We ran BEEF-vdW on ZrPd4Zn5 (110) in P4/mmm, tetragonal (4.3 Å film) and found that its work function is 4.60 eV.